Calculated properties

crystal, space group, system, functional, remark, average electron effective mass [m_0], lab value
Ga₅AlP₆, C222, -1.2% (001) biaxial strain, GGA-PBEsol, -, 0.33, -
BeSeO4, I-4, on the lattice of BeSO4, LAK, -, 0.64, -
Cs₂HfCl₃I₃, R3m, -, GGA-PBEsol, doubtful, 1.43, -
LiScCoH5, P4/nmm, -, GGA-PBE, doubtful: the gap is so narrow that the bands may be inverted, 0.46, -
HgZn₃S₄, P3m1, -0.75% (0001) biaxial strain, GGA-PBEsol, -, 0.11, -
In2Al5PAs6, Cm, -, r²SCAN, doubtful, 0.36, -
ilmenite cadmium metastannate, -, -, rSCAN, -, 0.20, -
Sc2InGaSe6, R3, +1% biaxial strain in the (0001) plane, rVV10, doubtful: the gap is so narrow that the bands may be inverted, 0.44, -
CaAl2ZrO6, P4/mmm, on the lattice of SrAl2ZrO6, GGA-PBEsol, -, 0.60, -
GaS (gallium monosulfide), -, freestanding sheet, PW91, -, 0.22, -
Li₂BiNbO₆, R-3, -, DFT-LDA, -, 0.70, -
ScInN2, R-3m, -, optB88-vdW, -, 0.73, -
HfSnO4, Cmmm, -1% uniaxial strain along [010], GGA-PBEsol, -, 0.33, -
La2YAlO6, R-3, -, GGA-PBE, doubtful, 3.21, -
Sc5InN6, Cmmm, -0.75% biaxial strain in the (100) plane, optB88-vdW, -, 0.28, -
Ge3Si3N8, Pm, "+1.5% biaxial strain in the (100) plane, other dimensions held", GGA-PBEsol, -, 0.36, -
HfZrO₄ (hafnium zirconate), Pmmn, -, GGA-PBEsol, doubtful: the differences between the cells may be largely numerical noise or rounding, 0.89, -
CsCdP3O6, R3, -, mBJ, -, 1.13, -
Sc₃InN₄, P-43m, -1% (111) biaxial strain, GGA-PBE, -, 0.32, -
wurtzite gallium monophosphide, P6₃mc, -, TASK, doubtful, 0.20, "GaP (zincblende, F-43m): electron mass 0.35 m_e (X minimum)"
Ba₂CaWO₆ (barium calcium tungsten oxide), I4/m, -, GGA-PBE, doubtful, 0.86, -
Li8GeO6, P63cm, -, GGA-PBEsol, -, 0.61, -
HfTi₃O₈, Cmmm, +3% (010) biaxial strain, GFN1-xTB (tight binding), -, 1.54, -
CdZn₃S₂Se₂, P3m1, -, GGA-PBEsol, -, 0.12, -